First-principles data

According to PBE, AgGa (R-3m) has a ΔHf of -0.01 eV per atom.

At the PET-OMat-S (machine-learned potential) level, ZrSeTe (P3m1) (remark: doubtful: it includes the strain energy of another functional's geometry) shows a ΔHf of -1.10 eV per atom.